Simulation summary

ordered Zn0.5Cd0.5As4 in P-1; BEEF-vdW (remark: doubtful: the cell and its end members may not have kept one structure); ΔE_mix vs. P21/c CdAs4 and P21/c ZnAs4: 3.425 meV/atom